Crystal  Symmetry  Case  Method  Result
rhombohedral ordered In0.75Ga0.25Se  R3m  +0.8% uniaxial strain along [11-20]  HSE06+D3(BJ)  average volume per atom 27.0 Å³/atom
orthorhombic CaRhZn  Imma  -  DFT-HSE06  enthalpy of formation -0.53 eV atom⁻¹